Computed values

At the RPBE//rev-vdW-DF2 level, the reaction Co(Me-amd)2* → Co(Me-amd)* + Me-amd* on Co/Si-terminated CoSi(100) precovered with 14.1 Si per nm² (1.56 nm² cell, Me-amd: N,N'-dimethylacetamidinate) (remark: the barrier may be far too high, as the path may not begin at the reactant's lowest pose; the surface itself rearranges; the saddle is mainly another motion than the bond's breaking; DFT didn't follow the whole path) shows a saddle-point energy with respect to the gaseous reactant of -0.16 eV.
According to RPBE//rev-vdW-DF2, SiH2I2(a) → SiH2I(a) + I(a) on Si-terminated t-MoSi2(112) predosed to a coverage of 19.4 Mo atoms/nm² (simulation cell of 1.24 nm² in the surface plane) (remark: the path may rise further; only an estimate, as no saddle converged; a reactant or product has no intact minimum; further bonds break past the saddle) has a saddle-point energy with respect to the gaseous reactant of -0.54 eV.
According to optB88-vdW//rev-vdW-DF2, the reaction SiI3N(C(CH3)(NCH(CH3)2))(CH(CH3)2)* → SiI2N(C(CH3)(NCH(CH3)2))(CH(CH3)2)* + I* on Co/Si-terminated CoSi2(110) (remark: the same calculation in rev-vdW-DF2 missed its lab check; further bonds break past the saddle) has a saddle-point energy with respect to the gaseous reactant of -0.73 eV.
According to RPBE//rev-vdW-DF2, the dissociation step *Zn(C2H5)2 → *Zn(C2H5) + *C2H5 on Zn/Rh(111) with 15.9 Zn atoms per nm² already on the surface (simulation cell of 1.01 nm² in the surface plane) has a saddle-point energy with respect to the gaseous reactant of 0.83 eV.